Calculated properties

At the GGA-PBEsol level, Sn₄Ni₂CoAu (space group P2/m) shows a crystal density of 9.826 g/cm³, an average nearest-neighbor distance of 2.543 Å, an a of 5.156 Å, a b of 3.972 Å, a c-axis lattice parameter of 7.000 Å and an angle β between the conventional lattice vectors a and c of 90.76 °.